First-principles data

formula & case & theory & remark & result \\
\hline
gaseous BMe2(acac) & name: (acetylacetonato)dimethylborane & B2GP-PLYP-D3(BJ)//ωB97X-D3(BJ) & not checked against measurements & first vertical ionization energy 8.74 eV; adiabatic ionisation energy 7.97 eV; EA_vert 0.11 eV; EA_adiab 0.48 eV; vertical detachment energy (VDE) of the anion 0.73 eV \\
A-type lanthanum oxide & Sn dopant on a La site, net spin moment: 1 μB for charge 0, 0 μB for charge -1 & r2SCAN & one charge is never the lowest (negative U); such values missed their lab check & Franck–Condon energy E$_{FC}$ in final charge state 0, from the ground-state geometry of initial charge state -1 1.10 eV; Huang–Rhys factor in charge state 0, starting from the geometry of charge state -1 28; effective phonon frequency ħΩ for charge state 0 in the 0/-1 configuration coordinate diagram 34 meV; Franck–Condon energy E$_{FC}$ in final charge state -1, from the ground-state geometry of initial charge state 0 1.16 eV; Huang–Rhys factor in charge state -1, starting from the geometry of charge state 0 33; effective phonon frequency ħΩ for charge state -1 in the 0/-1 configuration coordinate diagram 30 meV \\